DFT results

## rock-salt indium monoarsenide, constrained to the InP lattice
PET-OMAD-S (machine-learned potential) results
bulk modulus K: 111 GPa
measured: InAs (6-coordinate, Fm-3m): bulk modulus = 40.6 GPa (high-pressure phase)